1. Ba2CN2BrI [Cm, No. 8], neutral missing Br atom (VBr), 28-atom cell: evGW0@r2SCAN computed largest gap near EF 3.127 eV, computed energy gap between occupied and unoccupied states 1.731 eV
2. TiMoCu [P4/nmm, No. 129], neutral Cu-on-Ti antisite (CuTi), 24-atom cell: vdW-DF3-opt1 mean density of states in a window of roughly ±0.4 eV centred on EF 0.644 states/eV per atom